Computed values

| Formula | Space group | Method | Result |
|---|---|---|---|
| Li4NdHo3Se8 | R-3m | r²SCAN | hole effective mass in the ab plane 1.9 m_0; c-axis hole effective mass 0.35 m_0 |
| Na5TbW4O16 | I41/a | r²SCAN | hole effective mass in the ab plane 14 m_0; c-axis hole effective mass 11 m_0 |
| NaPO3 | P-1 | r²SCAN | hole effective mass at 16° from [111] 10 m_0; hole effective mass at 9° from [10−1] 15 m_0 |
| CdGe2Br6 | C2/m | r²SCAN+rVV10 | hole effective mass mh* at 6° from the (100) normal 1.2 m_0; hole effective mass along the b axis 1.6 m_0; hole effective mass at 6° from the c axis 1.9 m_0 |
| KBaFe2Br8 | P1 | r²SCAN+U+rVV10 | effective hole mass along a direction 5° from the a axis 15 m_0; effective hole mass at 5 degrees from the direction perpendicular to the a–c plane 49 m_0 |
| CsGdHgTe3 | Cmcm | r²SCAN+rVV10 | a-axis hole effective mass 0.21 m_0; c-axis hole effective mass 1.1 m_0; hole effective mass along the b axis 2.3 m_0 |
| C24H28LiN8S4Sm | I-4 | r²SCAN+rVV10 | hole effective mass in the ab plane 4.3 m_0 |
| Pb3Al2F12 | P21/c | r²SCAN | effective hole mass along a direction 3° from the a axis 16 m_0; hole effective mass along the b axis 31 m_0; hole effective mass at 3° from the c* axis 48 m_0 |
| C24H20BCs | I-42m | r²SCAN+rVV10 | hole effective mass in the ab plane 24 m_0; c-axis hole effective mass 26 m_0 |
| K4Br2ClF | Imma | r²SCAN+rVV10 | a-axis hole effective mass 1.1 m_0 |
| C12H8N6O2S | C2/c | r²SCAN+rVV10 | hole effective mass along the b axis 5.4 m_0; hole effective mass at 15° from the c axis 5.7 m_0; hole effective mass mh* at 15° from the (100) normal 13 m_0 |
| Na2In(CO3)(PO4) | P21/m | r²SCAN | a-axis hole effective mass 10 m_0 |
| BiI2Cl | C2/m | r²SCAN+rVV10 | hole effective mass at 14° from [10−1] 0.50 m_0; hole effective mass at 12° from [101] 1.3 m_0; hole effective mass along the b axis 1.6 m_0 |
| C14H14CoO7 | C2/c | r²SCAN+rVV10 | c-axis hole effective mass 3.2 m_0 |
| Sr(VO)2(AsO4)2 | P212121 | r²SCAN+U | a-axis hole effective mass 31 m_0 |
| Rb3Ac2NpSe6 | C2/m | r²SCAN+rVV10 | hole effective mass mh* at 8° from the (100) normal 6.7 m_0; hole effective mass along the b axis 8.2 m_0; hole effective mass at 8° from the c axis 19 m_0 |
| CrPaSiO6 | P-31c | r²SCAN+U | hole effective mass in the ab plane 4.2 m_0; c-axis hole effective mass 3.0 m_0 |
| La2TeF4 | R-3m | r²SCAN | hole effective mass in the ab plane 0.65 m_0 |
| Ag3BiTe3 | R-3 | r²SCAN+rVV10 | hole effective mass in the ab plane 0.54 m_0; c-axis hole effective mass 0.49 m_0 |
| RbY(SeO3)Cl2 | P-1 | r²SCAN | hole effective mass at 10° from the c axis 5.9 m_0; hole effective mass mh* at 6° from the (100) normal 7.6 m_0; effective mass of holes at 2° to the b-axis 12 m_0 |
| Ba(PF6)2 | P-4m2 | r²SCAN+rVV10 | hole effective mass in the ab plane 15 m_0; c-axis hole effective mass 10 m_0 |
| YOBr | P4/nmm | r²SCAN+rVV10 | hole effective mass in the ab plane 2.3 m_0; c-axis hole effective mass 1.1 m_0 |
| CsMg4AsP2 | P4/mmm | r²SCAN+rVV10 | hole effective mass in the ab plane 1.9 m_0; c-axis hole effective mass 0.92 m_0 |
| HfCl4 | P2/c | r²SCAN+rVV10 | hole effective mass at 3° from [101] 1.7 m_0; hole effective mass along the b axis 1.8 m_0; hole effective mass at 4° from [10−1] 44 m_0 |
| CICl2F3 | Cmce | r²SCAN+rVV10 | hole effective mass along the b axis 0.71 m_0; a-axis hole effective mass 1.2 m_0 |
| CoMnP4O12 | C2/c | r²SCAN+U | hole effective mass at 9° from [101] 47 m_0 |
| C11H14BrNO3 | P21 | r²SCAN+rVV10 | hole effective mass at 12° from the c* axis 13 m_0; effective hole mass along a direction 12° from the a axis 24 m_0; hole effective mass along the b axis 27 m_0 |
| ordered Ba0.5Sr0.5As | P-62m | r²SCAN+rVV10 | hole effective mass in the ab plane 1.1 m_0; c-axis hole effective mass 0.52 m_0 |
| C8H8Br2O | P21 | r²SCAN+rVV10 | hole effective mass along the b axis 1.3 m_0; effective hole mass along a direction 21° from the a axis 24 m_0 |
| C12H8FeN2 | P21/m | r²SCAN+rVV10 | hole effective mass at 7° from the c* axis 15 m_0 |
| Ni(H3PO4)2(H2PO4)2 | P-1 | r²SCAN+U+rVV10 | effective hole mass along a direction 6° from the a axis 6.0 m_0; effective mass of holes at 10° to the b-axis 15 m_0; hole effective mass at 5° from the c* axis 41 m_0 |
| tetragonal K2TeBr6 | - | r²SCAN+rVV10 | hole effective mass in the ab plane 1.8 m_0; c-axis hole effective mass 2.2 m_0 |